Simulation summary

- α-cristobalite SiO<sub>2</sub>(101) surface with 4.9 single silanol groups per nm², O atom (in C4H13N2O3Si; bonded to H and O; accepting an H bond from O, donating an H bond to O) of the adsorbed product of the step O-SiH(NMe2)2* + O3 → O-SiH(NMe2)(NMeCH2-OOOH)* (earlier: SiH(NMe2)3 binds at O-H and loses NMe2 as HNMe2), coverage = 0.61/nm2: r2SCAN on r2SCAN+rVV10 geometries (remark: the product may have lower forms) ground-state q<sub>Bader</sub>(O) -0.66 e
- HfCp(NMe2)3 adsorbed on Ge(100)-(2×1), with one OH and one H on each dimer, and every OH on the same side of the row, coverage 0.78 per nm², reacted: HfC11H24N3 (with H from the surface, on O): rev-vdW-DF2//r2SCAN+rVV10 (remark: not checked against measurements; other products may be lower) adsorption energy of the reacted state relative to the gas-phase molecule (negative if exothermic) -2.04 eV
- (0001)-oriented wurtzite AlN between short-circuited titanium-terminated TiN(111) electrodes, 8 cation planes thick, rock-salt TiN strained to fit the film, abrupt single-domain model, with 2/3 N added for each outermost cation at its top interface, polarized away from the top interface, at the interface that the polarization points toward: r2SCAN+rVV10 (remark: not checked against measurements; an electrode reconstructed; the film reconstructed here) vertical distance between the outermost film cations and the electrode's surface plane 2.26 angstrom, rumpling of the electrode's first atomic plane 0.05 angstrom, area-normalized Bader charge of the adjacent half-electrode 4.66 e/nm², average net Bader charge of the outermost N in the film -2.41 e, maximum vertical offset Δz of the film's N from its outermost cations (positive toward the electrode) -0.60 angstrom
- monoclinic (P21/c) ZrO2 with La on 12.5% of the cation sites and Mo on 6.25% of the cation sites, stress-free, one quasi-random Zr26La4Mo2O64 cell: DFT-r2SCAN (remark: the monoclinic phase is strongly distorted) mean static k value at fixed strain 30.6, minimum principal value of the static relative permittivity tensor at fixed strain 20.2, intermediate principal low-frequency dielectric constant at constant strain, ionic plus electronic 33.4, highest principal component of the static clamped-strain permittivity 38.2
- wurtzite ZnO, Pd substitutional on Zn (Pd<sub>Zn</sub>), charge 0, spin 1, about Cs symmetry, nucleus: O with 3 Zn at 1.97 Å and 1 Pd at 2.14 Å, 2.14 Å from the atom with the most spin, mean of 2 alike: PBEsol on HSE06 geometries ¹⁷O isotropic hyperfine coupling constant -30.6 MHz, anisotropic ¹⁷O hyperfine coupling constant b (A∥ = a + 2b) -13.8 MHz, eQV_zz/h at the ¹⁷O nucleus -2.18 MHz, Voronoi spin population of the atom 0.187 electrons
- transition state for the gas-phase protolysis reaction B(CH<sub>3</sub>)(NH<sub>2</sub>)<sub>2</sub> + NH<sub>3</sub> → B(NH<sub>2</sub>)<sub>3</sub> + CH<sub>4</sub>, S = 0 pathway: ωB97X-D3(BJ) forming H–C bond length 1.45 angstrom, Mayer bond order of the forming H-C bond 0.40
- O3 adsorbed on fluorinated α-Al2O3(0001), with 5.1 terminal F and 5.1 bridging F per nm², coverage 0.73 per nm², intact: HSE06-D3//r2SCAN+rVV10 (remark: not checked against measurements) adsorption energy, negative when adsorption is favourable -0.45 eV
- an O vacancy near the interface of SiO2 on the polar faces of Al0.25Ga0.75N, 2.6 Å into the amorphous SiO2 from interface 1, the metal face, (0001), of Al0.25Ga0.75N against SiO2, at a site bonded to 2 Si: DFT-HSE06 (remark: one site in one model; shallow levels aren't counted) thermodynamically stable charge state for E<sub>F</sub> at the Al<sub>0.25</sub>Ga<sub>0.75</sub>N valence band maximum 2 e, stable charge state at the CBM of Al<sub>0.25</sub>Ga<sub>0.75</sub>N 0.00 e
- BeSe (F-43m), in shear on (111) along [1-10], other stresses relaxed: DFT-r2SCAN lowest phonon frequency at 35% shear strain (small-supercell wavevectors, translational modes excluded, negative if imaginary) 2.69 THz
- amorphous multicomponent oxide with In, Ga and Zn cations in a mole ratio of 2:1:2, In atom (bonded to 6 O at 2.13 to 2.37 Å), sample 7, generated by quenching, no defect introduced: DFT-r2SCAN (remark: such values missed their lab check, which had only other elements; a learned potential made the glass) ¹¹⁵In C_Q 147 MHz, asymmetry parameter η of the electric field gradient tensor 0.82
- O vacancy near the interface of orthorhombic HfO<sub>2</sub>(100) on amorphous SiO<sub>2</sub>, o-HfO<sub>2</sub>, 0.3 Å from interface 1, 2×Hf + 1×Si coordination: DFT-HSE06 (remark: one site in one model; this method missed its lab check) vertical level for charge -1 → -2 above the VBM of orthorhombic HfO<sub>2</sub> 6.06 eV, lattice relaxation energy following the vertical -1 → -2 transition 0.93 eV, vertical level for charge -2 → -1 above the VBM of orthorhombic HfO<sub>2</sub> 4.13 eV, lattice relaxation energy following the vertical -2 → -1 transition 1.00 eV, mass-weighted displacement ΔQ between charge states -1 and -2 3.0 amu^½ Å
- zinc blende Zn0.67Mg0.33O with Li on 4.17% of the cation sites and compensating vacancies on 2.08% of the O sites, stress-free, one quasi-random Zn30Mg16Li2O47 cell: r2SCAN+rVV10 average Bader charge of Zn 1.26 e, average Bader charge of Mg 1.73 e, average Bader charge of Li 0.89 e, average Bader charge of O -1.43 e
- H interstitial in 4:1:1 (In:Ga:Zn) amorphous In-Ga-Zn oxide: DFT-r2SCAN (remark: a learned potential made the glass; not checked against measurements) standard deviation across sites of the minimum activation energy for a single proton jump to another O, in the +1 charge state 0.18 eV
- amorphous ternary oxide containing indium and gallium in a mole ratio of 1 to 5, O atom (bonded to 3 Ga; 3.00 Å from the defect) at interstitial H (charge -1; as a hydroxyl; nearest metals Ga at 2.6 Å, In at 2.7 Å, Ga at 2.8 Å, Ga at 2.9 Å and Ga at 3.2 Å): LAK on r2SCAN geometries (remark: such values missed their lab check; a learned potential made the glass; metals trap two of the electrons, and in HSE06 such forms are almost never as stable as charge +1; includes a lasting rearrangement of the glass) nuclear quadrupole coupling constant C_Q of ¹⁷O 4.44 MHz
- decomposition of TaF<sub>5</sub>* to TaF<sub>4</sub>* + F* over aluminum-terminated Al<sub>3</sub>Ta(110) with preadsorbed hydrogen (17.2 atoms/nm²), surface cell area 1.4 nm²: harmonic transition-state theory on rev-vdW-DF2 (remark: this method missed its lab check on clean surfaces' barriers; the surface itself rearranges; the search may have missed a lower arrangement of the layer; may include a further rebuilding of the surface; any barrier to entering the layer is left out; may be too fast, as any rise to the separated fragments isn't counted) log10 of the reactive sticking coefficient at 300 °C, neglecting site blocking by the layer 0.0
- cubic CoSi (P2<sub>1</sub>3, cubic), Cl diffusing interstitially: DFT-r2SCAN (remark: not checked against measurements; the small cell strains the interstitial, raising its energy; the small cell strains the saddle, raising its energy; an unconverged hop may be higher; a lower path may have been missed) migration barrier for 3D diffusion without ZPE correction 0.68 eV, migration energy for three-dimensional diffusion including zero-point energy 0.66 eV
- hydroxylated hexagonal La2O3(0001), with 10.0 OH per nm², surface O atom (bonded to 3 La, and to Si of the adsorbate; 0.1 Å below the adsorbate-free surface's top heavy atom) beside reacted SiMe3Cl (split into C3H9Si (on O) and Cl (on La)), coverage 0.83 per nm²: r2SCAN ΔSCF on r2SCAN+rVV10 geometries (remark: its lab check passed, but had no case like this; one of several forms of this termination; the surface is metastable, as it has a lower form; the substrate's O line converged slowly; other products may be lower) O 1s initial-state shift vs. the substrate line 0.80 eV
- saddle point of the gas-phase RhCl3 + HN(CH3)2 → Rh(N(CH3)2)Cl2 + HCl protolysis step, along the singlet reaction coordinate: ωB97X-D3(BJ) breaking Rh–Cl bond length 2.54 angstrom, Mayer bond order (MBO) of the Rh–Cl bond being broken 0.40, breaking H–N bond length 2.91 angstrom, Mayer bond order (MBO) of the H–N bond being broken 0.00, forming Rh–N bond length 1.93 angstrom, Mayer bond order of the forming Rh-N bond 0.96
- Si<sub>0.5</sub>Ge<sub>0.5</sub>(100) decorated with OH on each dimer's Si atom and H on its Ge atom, zigzag along the row, band of the rock of CH3 bonded to Si (the 3rd highest in wavenumber of 3 such; one mode per cell) at the reacting site after the step O-H* + SiMe3(NMe2) → O-SiMe3* + HNMe2, cell area 1.2 nm²: rev-vdW-DF2 (remark: not checked against measurements; one random arrangement of the alloy; the product may have lower forms) infrared band strength per cell for out-of-plane polarisation 0.0 km/mol
- SrTiO<sub>3</sub> in the cubic Pm-3m structure with 3.7% of the Ti atoms replaced by W (6.2×10²⁰ cm⁻³), periodic charge-neutral doping, pristine r2SCAN lattice constants, SOC not included: DFT-r2SCAN (remark: not checked against measurements) ratio of doped to pristine band group velocity at the Fermi level, with supercell folding corrected for 1.03, band-unfolding weight on the Fermi surface 70 %, W character of the band at the Fermi surface 9.0 %, projected weight of the undoped band on the atom to be replaced, at the Fermi surface 3.6 %
- reaction Al(CH3CH(CH2)CH3)3* → Al(CH3CH(CH2)CH3)2* + CH3CH(CH2)CH3* on Al/Ni-terminated NiAl(110) precovered with 1.8 dmap per nm², 1.64 nm² cell, dmap: 1-dimethylamino-2-propoxide: RPBE//rev-vdW-DF2 (remark: the layer rearranges into a higher form than its reference, and a lower one may exist; the search may have missed a lower arrangement of the layer; any barrier to entering the layer is left out) TS energy vs. gas-phase reactant 2.85 eV
- amorphous multicomponent oxide with In, Ga and Zn cations in a mole ratio of 3:1:2, In atom (bonded to 6 O; 3.69 Å from the defect) at interstitial H (charge -1; as H on metal; nearest metals In at 1.9 Å, In at 2.0 Å, Zn at 2.3 Å, Zn at 2.8 Å and In at 3.2 Å): DFT-r2SCAN (remark: such values missed their lab check, which had only other elements; a learned potential made the glass; usually not the lowest form at this charge) ¹¹⁵In C_Q 337 MHz, asymmetry parameter η of the electric field gradient tensor 0.31
- slab model of the monoclinic ZrO<sub>2</sub> (001) surface (P21/c, free-standing, 6 cation layers), 2×1 cell with bare faces: 1 Ti substituted for Zr, 54 Å² cell, dopants in the central layers: r2SCAN+rVV10 (remark: not checked against measurements) average change in bond vectors upon doping, cation layer 1 counted inward from the surface, mean over both sides 0.04 angstrom, average change in bond vectors upon doping, cation layer 2 counted inward from the surface, mean over both sides 0.07 angstrom, average change in bond vectors upon doping, cation layer 3 counted inward from the surface, mean over both sides 0.10 angstrom
- reaction Cu(acac)2(g) + HCOOH(g) → Cu(s) + Hacac(g) + CH3C(CH2)OH(g) + CH2CO(g) + CO2(g), Hacac: acetylacetone (enol), acac: acetylacetonate: rev-vdW-DF2 (remark: this method missed its lab check, putting depositions too far uphill) ZPE-uncorrected reaction energy (electronic energies only) 0.66 eV, reaction free energy ΔG(T = 200 °C, p<sub>i</sub> = 1 bar for each gas) -1.03 eV, reaction free energy ΔG(T = 300 °C, p<sub>i</sub> = 1 bar for each gas) -1.35 eV, reaction free energy ΔG(T = 400 °C, p<sub>i</sub> = 1 bar for each gas) -1.66 eV
- cubic Al (Fm-3m, cubic), Mn_Al + O_i defect complex, 108-site cell, d<sub>pair</sub> = 3.41 Å, 2 host neighbors in common, CN(O–Al) = 4: RPBE on rescaled r2SCAN geometries (remark: not checked against measurements; may not be converged with the k-mesh) binding energy of the complex (positive if association is favoured) -0.016 eV
- CH<sub>3</sub>CH<sub>2</sub>I* → CH<sub>2</sub>CH<sub>2</sub>I* + H* on Ir(111) precovered with 2.9 PF<sub>3</sub>/nm², surface cell area 1.03 nm²: optB88-vdW//rev-vdW-DF2 (remark: the same calculation in rev-vdW-DF2 missed its lab check on clean surfaces' barriers) reaction barrier measured from the adsorbed reactant 1.21 eV, reverse barrier height, E<sub>b</sub>,rev, from products at infinite separation on the surface 0.99 eV, ΔΔE_TS (covered − clean, each vs. gas phase) 0.76 eV
- SiHI2 adsorbed on Si-terminated IrSi(011) (axes b < a < c) precovered with 2.5 CH2CHCH2 per nm², surface cell area 1.57 nm²: rev-vdW-DF2 (remark: this method missed its lab check on clean surfaces; the layer rearranges into a higher form than its reference, and a lower one may exist) reaction energy to form it from the gases HI, SiH<sub>4</sub> and H<sub>2</sub> -2.97 eV
- reaction Cu(P(CH3)3)(acac)* → Cu(CH3C(O)CHC(CH2)O)(P(CH3)3)* + H* on Al-terminated θ-CuAl2(001) precovered with 1.6 acac per nm², 1.83 nm² cell, acac: acetylacetonate: r2SCAN+rVV10//rev-vdW-DF2 (remark: the same calculation in rev-vdW-DF2 missed its lab check on clean surfaces' barriers; the surface itself rearranges; any barrier to entering the layer is left out) TS energy vs. gas-phase reactant -2.27 eV
- the gas-phase protolysis RhCl2I + HI → RhClI2 + HCl: ωB97X-D3(BJ) (remark: a ground state's spin is unsure) Rh-I bond length in the first product (bond formed by the reaction) 2.45 angstrom, BO_Mayer(Rh–I) of the new bond in product 1 1.21, q_Rh (Hirshfeld, product 1) 0.32 e
- amorphous multicomponent oxide with In, Ga and Zn cations in a mole ratio of 1:3:2, O atom (bonded to 1 In, 1 Ga and 2 Zn; 3.26 Å from the defect) at an O vacancy (charge 0; the missing O was bonded to 2 Ga and 2 Zn; nearest metals Zn at 1.5 Å, Ga at 1.5 Å, Zn at 2.3 Å, Ga at 2.3 Å and Ga at 3.5 Å): DFT-r2SCAN (remark: not checked against measurements; a learned potential made the glass; with the core hole its sign may differ) O 1s BE shift (initial state only) vs. mean O BE of the defect-free film 0.69 eV, initial-state O 1s core-level binding energy shift relative to the same atom in the defect-free structure 0.12 eV
- amorphous ternary oxide containing indium and zinc in a mole ratio of 1 to 5, Zn atom (bonded to 4 O at 1.94 to 2.11 Å), sample 5, generated by quenching, no defect introduced: HSE06 on r2SCAN geometries (remark: such values missed their lab check; a learned potential made the glass) electric quadrupole interaction constant C_Q(⁶⁷Zn) -19.7 MHz
- orthorhombic TiSi (Pnma, orthorhombic), atomic site-swapping disorder, Bragg–Williams order parameter 0.50, with 1 for perfect order and 0 for complete disorder, initialized ferromagnetically: LDA on PBEsol geometries (remark: the lattice partly rebuilt itself on relaxing; a cell changed shape, which a film might not allow; relaxed without spin) N(E<sub>F</sub>) 0.71 states/(eV atom), energy per atom relative to the perfect crystal 0.372 eV per atom